| crystal | symmetry | theory | energy of formation [eV/atom] |
|---|---|---|---|
| In₄C₃ | R-3m | PBEsol | 1.0 |